{"compound": "the reaction CH2NH* → CHNH* + H* on N/Ti-terminated TiN(100)", "method": "harmonic transition-state theory on r2SCAN+rVV10//rev-vdW-DF2", "remark": "the same calculation in rev-vdW-DF2 missed its lab check on barriers", "log10 of the forward rate constant in s⁻¹ at 200 °C": 0.7, "log10 of the forward rate constant in s⁻¹ at 300 °C": 2.5, "log10 of the forward rate constant in s⁻¹ at 400 °C": 3.8, "log10(k_rev/s⁻¹) at 300 °C, per site at unit coverages": 6.3, "log10 γ at 300 °C, γ = reaction probability per gas-surface collision": -4.4}
{"compound": "reaction Ru(EtCp)2(g) + 7 N2H4(g) → Ru(s) + 14 HCN(g) + 16 H2(g)", "method": "RPBE//rev-vdW-DF2", "remark": "this method missed its lab check, putting depositions too far uphill", "electronic energy change of the reaction, ΔE [eV]": 14.73, "Gibbs free energy change at 200 °C for gaseous reactants and products each at 1 bar [eV]": -4.57, "Gibbs free energy change at 300 °C for gaseous reactants and products each at 1 bar [eV]": -7.67, "Gibbs free energy change at 400 °C for gaseous reactants and products each at 1 bar [eV]": -10.82}
{"compound": "gaseous Ti(NH3)", "system": "name: amminetitanium", "method": "ωB97M-V//ωB97X-D3(BJ)", "E(cation//cation) − E(cation//neutral) [eV]": -0.03}
{"compound": "the second transition state in the aqueous cleavage of the Ge-O bond of Ge(OH)3-OSiH3 (a cluster model of SiGe's oxide) by H3PO4", "system": "3 further explicit waters, etchant at 1 mol/L, associative path; at this point: H transfer", "method": "ωB97M-V/SMD//B3LYP-D4", "Wiberg bond order between the central Ge and the leaving O": 0.45, "IAO charge on the central Ge atom [e]": 1.73, "IAO charge on the leaving O [e]": -0.89}